DFT results

| compound | system | method | remark | common logarithm of the forward reaction rate coefficient (per second, from the adsorbed state) at 250 °C |
|---|---|---|---|---|
| amorphous HfO2 surface with 6.7 F atoms per nm² | reaction Ru(EtCp)2 → Ru(EtCp)* + EtCp* (Ru(EtCp)2 = bis(ethylcyclopentadienyl)ruthenium) at a full inhibitor layer of aniline (bound by aniline → aniline*; 3.3 per nm²), 1.19 nm² slab cell, gas phase at 10 Pa | transition-state theory on rev-vdW-DF2//r2SCAN+rVV10 | not checked against measurements; from a constrained structure, not a true saddle; one patch of a glass that a learned potential made; the slab has a lower form; with estimated vibrations | -31.0 |